Computed values

| Compound | System | Functional | Remark | d_O-Si [Å] | Interatomic distance of the O-Al bond (substrate to adsorbate) [Å] |
|---|---|---|---|---|---|
| dried a-SiO₂ with strained, exposed Si atoms and 1.4 free OH groups per nm² | surface O atom (bonded to Si, and to Al of the adsorbate; 0.9 Å below the adsorbate-free surface's top heavy atom) beside reacted AlMe2Cl (split into CH3AlCl (on O) and CH3 (on Si)), coverage 0.69 × 10¹⁴ cm⁻² | r2SCAN+rVV10 | one small patch, and a learned potential made the glass; the surface is metastable, as it has a lower form; other products may be lower | 1.60 | 1.68 |